Calculated properties

Crystal & System & Method & Remark & Average reaction energy per molecule [eV] & Reaction energy for re-adsorption of the most weakly bound molecule [eV] \\
\hline
bare W(110) & full inhibitor layer of pyridine (bound by pyridine → C5H4N* + ½ H2), 1.48 nm² cell, 4.7 molecules per nm² & optB88-vdW//r2SCAN+rVV10 & r2SCAN+rVV10 missed its lab check on layers' densities and losses & -1.68 & -1.38 \\
a-Si₃N₄ with an areal density of 4.3 per nm² for NH₂ and 4.3 per nm² for NH & full inhibitor layer of trimethoxy(phenyl)silane (bound by SiPh(OMe)3 + H* → SiC8H11O2* + CH4O), 1.16 nm² cell, 1.7 molecules per nm² & ωB97M-V//r2SCAN+rVV10 & r2SCAN+rVV10 missed its lab check on layers' densities and losses; one patch of a glass that a learned potential made; the slab has a lower form; this layer may not form & -0.55 & -0.51 \\
a-SiO₂ slab with 4.1 surface OH per nm² & full inhibitor layer of (diethylamino)trimethylsilane (bound by SiMe3(NEt2) + H* → SiC3H9* + C4H11N), 1.45 nm² cell, 2.8 molecules per nm² & optB88-vdW//r2SCAN+rVV10 & r2SCAN+rVV10 missed its lab check on layers' densities and losses; one patch of a glass that a learned potential made; the slab has a lower form & -1.01 & -0.76 \\
model native oxide of Mo: a-MoO₃, 4.1 OH nm⁻² & full inhibitor layer of pyridine (bound by pyridine → C5H4N* + H*), 1.46 nm² cell, 2.0 molecules per nm² & r2SCAN+rVV10 & this method missed its lab check on layers' densities and losses; its electronic state is in doubt; not fully relaxed; one more molecule would fit; one patch of a glass that a learned potential made; sensitive to the site; some protons have moved; this layer may not form & -1.36 & -1.01 \\
clean Co(0001) & full inhibitor layer of acetylacetone (enol) (bound by Hacac → C5H7O2* + ½ H2), 1.47 nm² cell, 2.7 molecules per nm² & RPBE//r2SCAN+rVV10 & r2SCAN+rVV10 missed its lab check on layers' densities and losses & 1.14 & 1.79 \\
a-Al₂O₃ slab with 7.2 surface OH per nm² & full inhibitor layer of dichlorodimethylsilane (bound by SiMe2Cl2 + H* → SiC2H6Cl* + HCl), 1.11 nm² cell, 3.6 molecules per nm² & optB88-vdW//r2SCAN+rVV10 & r2SCAN+rVV10 missed its lab check on layers' densities and losses; one patch of a glass that a learned potential made; the slab has a lower form & -0.56 & -0.11 \\
clean Mo(110) & full inhibitor layer of hexamethyldisilazane (bound by SiMe3(NHSiMe3) → SiC3H10N* + SiC3H9*), 1.54 nm² cell, 1.3 molecules per nm² & r2SCAN+rVV10 & this method missed its lab check on layers' densities and losses & -2.45 & -2.40 \\
a-HfO₂ slab with 6.7 surface OH per nm² & full inhibitor layer of CF3COOH (bound by CF3COOH + OH* → C2O2F3* + H2O), 1.19 nm² cell, 4.2 molecules per nm² & optB88-vdW//r2SCAN+rVV10 & r2SCAN+rVV10 missed its lab check on layers' densities and losses; one patch of a glass that a learned potential made & -0.67 & -0.19 \\
clean Cu(111) & full inhibitor layer of 1-octanethiol (bound by OctSH → C8H17S* + ½ H2), 1.48 nm² cell, 6.1 molecules per nm² & r2SCAN+rVV10 & this method missed its lab check on layers' densities and losses & -1.91 & -2.49 \\
clean TiN(100) & full inhibitor layer of pentanenitrile (bound by BuCN → C5H8N* + ½ H2), 1.78 nm² cell, 2.8 molecules per nm² & rev-vdW-DF2//r2SCAN+rVV10 & r2SCAN+rVV10 missed its lab check on layers' densities and losses & -1.01 & -1.03 \\
bare Ru(0001) & full inhibitor layer of C6H6 (bound by C6H6 → C6H6*), 1.57 nm² cell, 2.5 molecules per nm² & rev-vdW-DF2//r2SCAN+rVV10 & r2SCAN+rVV10 missed its lab check on layers' densities and losses & -2.04 & -1.62 \\
Si(100)-2×1 fully covered by H–Si–Si–OH dimers with the same orientation along the row & full inhibitor layer of aniline (bound by aniline → C6H6N* + H*, opening a bond of the surface), 1.18 nm² cell, 2.5 molecules per nm² & HSE06-D3(BJ)//r2SCAN+rVV10 & r2SCAN+rVV10 missed its lab check on layers' densities and losses; this layer may not form & -0.85 & -0.71 \\
bare WC(0001), ending in W & full inhibitor layer of aniline (bound by aniline → C6H6N* + ½ H2), 0.88 nm² cell, 3.4 molecules per nm² & RPBE//r2SCAN+rVV10 & r2SCAN+rVV10 missed its lab check on layers' densities and losses; another form of the layer is likelier & 0.53 & 0.62 \\
clean Pt(111) & full inhibitor layer of ethanol (bound by EtOH → C2H5O* + ½ H2), 1.67 nm² cell, 4.2 molecules per nm² & RPBE//r2SCAN+rVV10 & r2SCAN+rVV10 missed its lab check on layers' densities and losses & 0.50 & 1.05 \\
amorphous WO₃, OH coverage 4.1 nm⁻² (native WOx model) & full inhibitor layer of butylphosphonic acid (bound by BuPO3H2 + OH* → PC4H10O3* + H2O), 1.46 nm² cell, 1.4 molecules per nm² & HSE06-D3(BJ)//r2SCAN+rVV10 & r2SCAN+rVV10 missed its lab check on layers' densities and losses; one more molecule would fit; one patch of a glass that a learned potential made & -1.26 & -1.28 \\
2×1 reconstruction of the Si₀.₅Ge₀.₅ (100) surface terminated with one hydrogen per dimerized atom & full inhibitor layer of aniline (bound by aniline → C6H6N* + H*, opening a bond of the surface), 1.22 nm² cell, 3.3 molecules per nm² & HSE06-D3(BJ)//r2SCAN+rVV10 & r2SCAN+rVV10 missed its lab check on layers' densities and losses; this layer may not form & -0.61 & -0.51 \\